Crystal, Symmetry, Functional, Remark, Excess enthalpy over a mechanical mixture of Immm Co2Ni3Si10 and Immm Co2Pd3Si10 [meV atom⁻¹]
PdNi2Co2Si10, Imm2, WC, doubtful: it includes the strain energy of another functional's geometry, 8.339